Simulation summary

HSE06 ΔSCF on r2SCAN geometries predicts that the Be_In–Mg_In pair in zinc-blende indium monophosphide (charge 0, atom: Be with 4 P at 2.16 to 2.21 Å, part of the defect) (remark: such values missed their lab check, which had only other elements; one k-point can split like atoms by about 0.3 eV) has a Be 1s core-level binding energy shift relative to substitutional Be on the In site in charge state -1 of 0.09 eV.